compound	symmetry	system	functional	cubic forces at classical thermal displacements percent of harmonic	four phonon percent of heat carrying phonons scattering	tunnelling percent of conductivity
HfGe2 (hafnium digermanide)	Cmcm	at T = 600 K	r2SCAN meta-GGA	21	14	3
hexagonal yttrium oxysulfide	P-3m1	at T = 600 K	r2SCAN meta-GGA	20	7	3